Calculated properties

Experimentally, undoped Ga2Te3 (sphalerite type, F-43m) has a band gap of 1.1 eV. We ran HSE06 hybrid DFT on Si_Ga in gallium sesquitelluride (Ga₂Te₃) (I4₁md) (substituted fraction x = 1/12) and found that its calculated largest E_g near the Fermi energy is 1.039 eV and its calculated energy gap between occupied and unoccupied states is 0.000 eV.
When Mn₂FePtNi₄ (P1̄) is calculated with DFT (PBEsol), the average DOS within approximately ±0.4 eV of the Fermi level is 1.263 states/eV per atom, the spin polarization near the Fermi level is 12.63 %, the maximum local spin moment is 2.796 μ_B and the formation energy referenced to the C2/m phases of Fe₃PtNi₄ and Mn₃PtNi₄ is 3.321 meV atom⁻¹.
We ran r2SCAN meta-GGA on Sc₄FeTe (C2/c) and found that its lattice parameter along the a axis is 8.405 Å, its cell length b is 12.32 Å, its c-axis lattice parameter is 5.712 Å, its ρ is 4.534 g/cm^3, its avg. NN distance r_NN is 2.654 Å and its lattice angle β of the conventional cell is 115.9 deg.
We ran PET-OMat-S+D3(BJ) (machine-learned potential) on AsPSe₃ (C2/m) and found that its V/N is 22 Å^3/atom.
When a Na₂HgF₄(010) slab (C2/m) (8.5 Å slab) is calculated with HSE06 hybrid DFT, the calculated band gap is 3.9 eV.
When the (100) surface of Ra2MgF6 (I4/mmm) (6.1 Å film) is calculated with r2SCAN meta-GGA, the conduction band minimum below the vacuum level is 1.5 eV.
When Pt substituting for Pd in a sheet of FePd2O6 (1 in 8) is calculated with r2SCAN meta-GGA (remark: doubtful: the cells may be in different spin or electronic states, so their differences needn't come from the stated change), the ΔE_sub is -0.9 eV.
We ran SOGGA11 on Ag_Pd (site 1 of 3) in Ca₂Pd₄ZnGe₃ (P4̄m2) (substituted fraction x = 1/16) (remark: doubtful: it includes the strain energy of another functional's geometry) and found that its ΔE_sub is 1.1 eV.
When a MgHg₂SeTe₂(010) slab (Cm) (9.0 Å slab) is calculated with MS0 (remark: doubtful: it includes the strain energy of another functional's geometry), the γ_surf is 0.2 J/m^2.
When GeSi₁₃ (Imm2) is calculated with r²SCAN+rVV10, the calculated largest E_g near the Fermi energy is 0.705 eV and the calculated energy gap between occupied and unoccupied states is 0.705 eV.
We ran r²SCAN+D3(BJ) on a neutral Zr interstitial in HfZrTiTe6 (P3m1) (36-atom cell) and found that its maximum change in position of a host atom is 0.115 Å.
When a SrCaAu₂Ga₂(112̄0) slab (P3̄m1) (6.8 Å slab) is calculated with HSE06 hybrid DFT, the average DOS within approximately ±0.2 eV of the Fermi level is 0.596 states/eV per atom.